First-principles data

Formula & Symmetry & Case & Theory & Remark & a_iso(⁷³Ge) [MHz] & b(⁷³Ge) (hyperfine tensor with A∥ = a + 2b) [MHz] \\
\hline
Si2N2O (disilicon dinitride oxide) & Cmc21 & Ge incorporated on the Si sublattice (Ge_Si), charge -1, spin 1/2, about C1 symmetry, nucleus: Ge with 1 O at 1.89 Å and 3 N at 1.89 to 1.95 Å, part of the defect and with the most spin & r2SCAN on HSE06 geometries & this charge is never the stable one; the isotropic part lacks core polarization & -754 & -10.8 \\
zinc-blende SiGe & - & C interstitial defect (C_i), an ordered alloy, charge +1, spin 1/2, about C2v symmetry, nucleus: Ge with 4 Si at 2.38 to 2.40 Å, 3.33 Å from the atom with the most spin, mean of 4 alike & DD-PBE0 on HSE06 geometries & sensitive to the k-mesh; rough, as it's sensitive to the k-mesh; the isotropic part lacks core polarization & -8.87 & -2.29 \\
α-aluminum oxide & R-3c & Ge–H complex (Ge_Al–H_i), charge +1, spin 1/2, about C1 symmetry, nucleus: Ge with 5 O at 1.82 to 2.14 Å, part of the defect and with the most spin & r2SCAN on HSE06 geometries & this charge is never the stable one; the isotropic part lacks core polarization & -1376 & -7.91 \\
diamond cubic silicon & - & Ge–Co complex (Ge_Si–Co_i), charge +1, spin 1, about C2v symmetry, nucleus: Ge with 4 Si at 2.39 to 2.43 Å and 1 Co at 2.77 Å, part of the defect, 2.77 Å from the atom with the most spin & HSE06 hybrid DFT & the isotropic part lacks core polarization & -4.04 & 0.20 \\
monoclinic gallium(III) oxide & - & Ge–vacancy complex (Ge_Ga–Vac_Ga), charge 0, spin 1, on the Ga site with 4 O at a mean 1.84 Å and the Ga site with 4 O at a mean 1.84 Å, about C2h symmetry, nucleus: Ge with 6 O at 1.90 to 1.93 Å, part of the defect, 3.72 Å from the atom with the most spin & HSE06 hybrid DFT & the isotropic part lacks core polarization & 0.28 & -0.06 \\
diamond-cubic germanium & - & B–vacancy pair (B_Ge–Vac_Ge), at the measured lattice, charge 0, spin 1/2, about Cs symmetry, nucleus: Ge with 3 Ge at 2.47 to 2.54 Å, 3.61 Å from the atom with the most spin, mean of 2 alike & PBEsol on HSE06 geometries & sensitive to the k-mesh; rough, as it's sensitive to the k-mesh; the isotropic part lacks core polarization & -22.9 & -0.82 \\
alpha-quartz germania & P3121 & oxygen divacancy (Vac_O–Vac_O), charge -1, spin 1/2, about C2 symmetry, nucleus: Ge with 2 O at 1.83 Å, with the most spin & DD-PBE0 on HSE06 geometries & the isotropic part lacks core polarization & -518 & -9.98 \\
bixbyite indium(III) oxide & - & Ge–N complex (Ge_In–N_O), charge +1, spin 1/2, on the In site with 6 O at a mean 2.18 Å, about C1 symmetry, nucleus: Ge with 5 O at 1.93 to 1.99 Å and 1 N at 1.96 Å, part of the defect, 1.96 Å from the atom with the most spin & DD-PBE0 on HSE06 geometries & this charge is never the stable one; the isotropic part lacks core polarization & 19.0 & 0.36 \\
wurtzite GaN & P63mc & Ge on N's site, charge +2, spin 3/2, about C3v symmetry, nucleus: Ge with 4 Ga at 2.39 to 2.41 Å, part of the defect and with the most spin & PBEsol on HSE06 geometries & the isotropic part lacks core polarization & 3.18 & -0.18 \\
m-zirconium dioxide & - & Ge incorporated on the Zr sublattice (Ge_Zr), charge -1, spin 1/2, about C1 symmetry, nucleus: Ge with 3 O at 1.84 to 1.87 Å, part of the defect and with the most spin & DD-PBE0 on HSE06 geometries & this charge is never the stable one; the isotropic part lacks core polarization & -1058 & -15.3 \\